Simulation summary

Within r2SCAN+rVV10, Ba5Bi3 (No. 193) is found to have a crystallographic density Dx of 6.18 g/cm³, an energy above the convex hull of competing phases of -42 meV/atom and a cohesive energy per atom of 3.50 eV atom⁻¹. Experiment gives Ba5Bi3 (P63/mcm) a density of 6.31 g/cm³ (Mn5Si3 type, X-ray diffraction).

Within r2SCAN, YBe2B4O8(BO3) (No. 33) is found to have a crystallographic density Dx of 3.03 g/cm³, an energy above the convex hull of competing phases of -5 meV/atom and a cohesive energy per atom of 6.78 eV atom⁻¹.

Mo2As3P (Cm) was studied in r2SCAN, where its crystallographic density Dx equals 7.59 g/cm³, its energy above the convex hull of competing phases equals 39 meV/atom, its cohesive energy per atom equals 4.21 eV atom⁻¹ and its total density of states (TDOS) at EF equals 0.26 per eV per atom.

Within r2SCAN+rVV10, tetragonal Cu2CdGeSe4 is found to have a crystallographic density Dx of 5.73 g/cm³, an energy above the convex hull of competing phases of 2 meV/atom and a cohesive energy per atom of 3.46 eV atom⁻¹. Measurements on it find a density of 5.45 g/cm³ (α, stannite type).

Within r2SCAN, RbGdZnO3 (No. 63) is found to have a crystallographic density Dx of 5.64 g/cm³, an energy above the convex hull of competing phases of 65 meV/atom and a cohesive energy per atom of 4.85 eV atom⁻¹.

ZnGeAsP (I212121) was studied in r2SCAN, where its crystallographic density Dx equals 4.78 g/cm³, its energy above the convex hull of competing phases equals 7 meV/atom and its cohesive energy per atom equals 3.15 eV atom⁻¹.

Within r2SCAN, Sr3P14 (No. 14) is found to have a crystallographic density Dx of 2.85 g/cm³, an energy above the convex hull of competing phases of 3 meV/atom and a cohesive energy per atom of 3.67 eV atom⁻¹.

Within r2SCAN+rVV10, AgGeAs (No. 5) is found to have a crystallographic density Dx of 6.61 g/cm³, an energy above the convex hull of competing phases of 197 meV/atom, a cohesive energy per atom of 3.27 eV atom⁻¹ and a total density of states (TDOS) at EF of 0.10 per eV per atom.

Ti4CO5 (C2/m) was studied in r2SCAN+rVV10, where its crystallographic density Dx equals 4.39 g/cm³, its energy above the convex hull of competing phases equals 56 meV/atom, its cohesive energy per atom equals 6.96 eV atom⁻¹ and its total density of states (TDOS) at EF equals 0.40 per eV per atom.

Within r2SCAN, BaH(OH) (No. 129) is found to have a crystallographic density Dx of 4.60 g/cm³, an energy above the convex hull of competing phases of -16 meV/atom and a cohesive energy per atom of 3.85 eV atom⁻¹.

Within r2SCAN, Ca4TiN4 (No. 2) is found to have a crystallographic density Dx of 3.11 g/cm³, an energy above the convex hull of competing phases of -51 meV/atom and a cohesive energy per atom of 4.93 eV atom⁻¹.

Within r2SCAN, NaLiZn3O4 (No. 8) is found to have a crystallographic density Dx of 4.71 g/cm³, an energy above the convex hull of competing phases of 10 meV/atom and a cohesive energy per atom of 3.72 eV atom⁻¹.

Within r2SCAN+U, Ba8Mn8O21 (Pm) is found to have a crystallographic density Dx of 5.91 g/cm³ and an energy above the convex hull of competing phases of -1 meV/atom.

Within r2SCAN, CaPd5 (No. 191) is found to have a crystallographic density Dx of 8.85 g/cm³, an energy above the convex hull of competing phases of 8 meV/atom, a cohesive energy per atom of 4.14 eV atom⁻¹ and a total density of states (TDOS) at EF of 0.89 per eV per atom.

Within r2SCAN, Ba11Mg8Bi14 (No. 12) is found to have a crystallographic density Dx of 6.33 g/cm³, an energy above the convex hull of competing phases of 15 meV/atom, a cohesive energy per atom of 2.99 eV atom⁻¹ and a total density of states (TDOS) at EF of 0.06 per eV per atom.

alpha-B2O3 (P3121) was studied in r2SCAN, where its crystallographic density Dx equals 2.52 g/cm³, its energy above the convex hull of competing phases equals -1284 meV/atom and its cohesive energy per atom equals 6.72 eV atom⁻¹. Experiment gives it a density of 2.56 g/cm³ (B2O3-I (hexagonal)) and a cohesive energy of 6.4718 eV per atom (hexagonal, 0 K).